Simulation summary

With DD-RSH-CAM, we obtain for Pd_{i} in 2H-MoS2 a nearest-neighbour Pd–S distance, charge state 0 of 2.21 angstrom.